excess boron atom in a-TiSi, in one cell, at the highest saddle of the easiest endless path, with nearby atoms Si 1.96, Ti 2.06, Ti 2.21, Ti 2.28, Ti 2.33 Å away by r²SCAN (remark: a learned potential made the glass; no mode is imaginary here, as the unstable one also moves the host) → boron vibrational wavenumber in the fixed host (lowest of three modes) 273 1/cm, vibrational wavenumber of B in the frozen host (intermediate of three modes) 473 1/cm, ω_max of the three B vibrational modes in the frozen-host approximation 740 1/cm